crystal; space group; case; theory; result
Ti₂O₃; C2/c, no. 15; (101̄) facet, on: cation; r²SCAN+U; "adsorption energy of CO on a metal or metalloid ion -0.81 eV; adsorption energy of H2O on a metal or metalloid ion -1.09 eV; adsorption energy of CO on a metal or metalloid ion less that of H2O 0.28 eV"
Ti₁₁IrO₂₄; C2, no. 5; (301̄) facet, on: cation; r²SCAN+U; "adsorption energy of CO on a metal or metalloid ion -2.35 eV; adsorption energy of H2O on a metal or metalloid ion -1.25 eV; adsorption energy of CO on a metal or metalloid ion less that of H2O -1.10 eV"
ilmenite-type CuVO3; R-3; (0001) surface, on: cation; r²SCAN+U; "adsorption energy of CO on a metal or metalloid ion -1.29 eV; adsorption energy of H2O on a metal or metalloid ion -0.65 eV; adsorption energy of CO on a metal or metalloid ion less that of H2O -0.64 eV"
In₈ZrRu(BO₃)₁₀; P1̄, no. 2; (210) facet, on: cation; r2SCAN; "adsorption energy of CO on a metal or metalloid ion -3.09 eV; adsorption energy of H2O on a metal or metalloid ion -1.63 eV; adsorption energy of CO on a metal or metalloid ion less that of H2O -1.46 eV"
Cu₂WO₄; Cmc2₁, no. 36; (100) facet, on: cation; r2SCAN; adsorption energy of CO on a metal or metalloid ion -1.30 eV